DFT results

orthorhombic ScFeAl [#38] | r2SCAN | NN Fe–Fe separation 2.44 angstrom | Fe–Al nearest-neighbor distance 2.52 angstrom | Sc–Al nearest-neighbor distance 2.91 angstrom | Sc–Fe nearest-neighbor distance 2.92 angstrom
monoclinic BaPtCuBi2 [#11] | r2SCAN+rVV10 | Fermi-level DOS including spin-orbit effects 0.30 per eV per atom